Within r²SCAN+rVV10, a vacuum-separated Hf0.5Zr0.5O2 (001) slab containing 6 cation planes and constructed from the antipolar orthorhombic structure (space group Pbca) (Miller indices referred to a 10.0 × 5.2 × 5.1 Å cell, alternating Hf and Zr planes, under +3% biaxial strain, clean surfaces) (remark: not checked against measurements; it may have no barrier to the lower form; only metastable; the k-mesh can miss a band edge) is found to have an IE (higher-E_vac face) of 8.10 eV, an ionization potential (IP) at the face with the lower vacuum level of 7.94 eV, an electron affinity referenced to the higher of the slab's two vacuum levels of 4.10 eV and an electron affinity of the surface with the lower vacuum level of 3.93 eV.
Within one-shot HSE06 on r²SCAN+rVV10 orbitals and geometries, a freestanding (110)-oriented nonpolar Pbcn ZrO2 thin film with a thickness of 6 cation layers (clean slab with symmetry constraints, indexed to a 5.0 × 5.6 × 5.2 Å bulk cell) (remark: this method missed its lab check; the Pbcn crystal isn't quite a minimum; keeps its phase only while its symmetry is held; the k-mesh can miss a band edge) is found to have a bulk-referenced ionization potential (average of the two surfaces) of 7.33 eV.